1. GeIrPtSi in Pmc21, no. 26: DFT-PBEsol resistivity at 300 K 25.0 μΩ cm
2. Al5Co4Nb in P4/mmm, no. 123: DFT-PBEsol resistivity at 300 K 10.8 μΩ cm
3. Ge3Si5V2W2 in P4mm, no. 99: DFT-PBEsol resistivity at 300 K 17.1 μΩ cm
4. Ti2IrAl5 in C222: DFT-PBEsol resistivity at 300 K 50.4 μΩ cm
5. IrN2PdSr2 in Pmmm, no. 47: DFT-r2SCAN (remark: doubtful) resistivity at 300 K 4.7 μΩ cm
6. WRu3 in Pm-3m: DFT-PBEsol resistivity at 300 K 10.3 μΩ cm
7. MoV5 in Cmmm, no. 65: DFT-r2SCAN resistivity at 300 K 26.2 μΩ cm
8. CuPdTa in P-6m2, no. 187, in the unit cell of TaNiCu: DFT-PBEsol resistivity at 300 K 13.2 μΩ cm
9. AlMo2Nb in Ama2, no. 40: DFT-PBEsol resistivity at 300 K 84.7 μΩ cm
10. CaGeNi in P4/nmm, no. 129: DFT-r2SCAN resistivity at 300 K 36.2 μΩ cm
11. Mo3Nb in Fm-3m, no. 225: DFT-r2SCAN resistivity at 300 K 5.8 μΩ cm
12. Al6ScTi in P4/mmm, no. 123: DFT-PBEsol resistivity at 300 K 10.8 μΩ cm
13. Ag3Cd2Sr in P6/mmm, no. 191: DFT-r2SCAN resistivity at 300 K 10.5 μΩ cm
14. Al2Ni3Zn in P4/mmm, no. 123: DFT-r2SCAN resistivity at 300 K 7.2 μΩ cm
15. Cu2Ge4VZr in P4mm, no. 99, in the unit cell of NbVCu2Ge4: DFT-PBEsol resistivity at 300 K 29.8 μΩ cm
16. HfN2Sc in P4/mmm, no. 123: DFT-r2SCAN resistivity at 300 K 10.0 μΩ cm
17. Ta2Mo3N5 in P-6m2: DFT-PBEsol resistivity at 300 K 37.4 μΩ cm
18. N2ScTi2 in Immm, no. 71: DFT-PBEsol resistivity at 300 K 21.3 μΩ cm
19. Cu4InMg in F-43m, no. 216: DFT-r2SCAN resistivity at 300 K 8.7 μΩ cm
20. Al4NbTi3 in C2, no. 5: DFT-r2SCAN (remark: doubtful) resistivity at 300 K 132.8 μΩ cm
21. Ir6NbW in P-6m2, no. 187: DFT-PBEsol resistivity at 300 K 13.3 μΩ cm
22. Ru2Ta2W3 in R-3m, no. 166: DFT-PBEsol resistivity at 300 K 67.2 μΩ cm
23. YTiSi in P4/nmm: DFT-PBEsol resistivity at 300 K 63.8 μΩ cm
24. face-centered cubic platinum, [001] axis strained uniaxially by +1%: DFT-PBEsol resistivity at 300 K 7.9 μΩ cm [measured: unstrained Pt (Fm-3m): resistivity 11 μΩ cm (bulk)]